Simulation summary

We ran r2SCAN meta-GGA on Ga2Ba2SiO7 [P2_1, #4] and found that its wavenumber ν̃ of the most intense IR line is 982 cm⁻¹, its IR intensity of the most intense mode is 724 km/mol, its infrared intensity sum is 7076 km/mol and its highest polar LO phonon frequency is 1021 cm⁻¹.
We ran r2SCAN+U and HSE06 on Sr2NiP2O8 [P2_1/c, #14] and found that its wavenumber ν̃ of the most intense IR line is 1023 cm⁻¹, its IR intensity of the most intense mode is 730 km/mol, its infrared intensity sum is 7467 km/mol and its highest polar LO phonon frequency is 1158 cm⁻¹.